Simulation summary

Q: What does GGA-PBEsol give for rhombohedral TlAuNAs in No. 160 (at 3 GPa)?
A: The total density of states (TDOS) at E_F is 0.486 states/eV per atom and the Fermi velocity averaged over the Fermi surface is 6.707 10⁵ m/s.